{"formula": "Hf4Ti2Os4Pd3", "sg": "I4/mmm", "xc": "r2SCAN meta-GGA", "average volume per atom [Å³ per atom]": 16.4}
{"formula": "V17B36", "sg": "P6/mmm", "case": "non-spin-polarized", "xc": "r2SCAN meta-GGA", "average volume per atom [Å³ per atom]": 7.8}
{"formula": "K40Cu7GaO16Se8", "sg": "Imm2", "xc": "HSEsol", "average volume per atom [Å³ per atom]": 26.5}
{"formula": "Sc2ON2H2", "sg": "P-3m1", "xc": "vdW-DF-cx", "average volume per atom [Å³ per atom]": 10.4}